Calculated properties

Compound & Space group & Functional & ab-plane hole mass [m_e] & Hole effective mass along the c axis [m_e] \\
\hline
Sn$_3$VBr$_8$ & R$\bar{3}$m, rhombohedral & r²SCAN+U+rVV10 & 2.0 & 3.8 \\